Computed values

Fm-3m BaS(100) on P63/mmc BN(0001) / r2SCAN+rVV10 / ideal work of separation 0.332 J/m² / minimum atom–atom distance between film and substrate 3.49 Å / interface dipole 0.222 eV